TaNb₂N₃ (space group #187) by DFT (PBEsol) → density of states within about 0.2 eV of the Fermi level 0.094 states/eV per atom